Computed values

| formula | space group | system | functional | remark | surface energy per unit area [J/m2] |
|---|---|---|---|---|---|
| hexagonal dicobalt phosphide (Co2P) | P-6 | (11-2) facet | DFT-r2SCAN | - | 1.71 |
| orthorhombic LiGa6Si | Imm2 | (011) facet | r2SCAN+rVV10 | may be polar | 0.94 |
| Na2NiTiO4 | C2/c | (111) surface | r2SCAN+U | - | 0.94 |
| tetragonal CaCu4Si3 | P4/mmm | (112) facet | DFT-r2SCAN | - | 1.17 |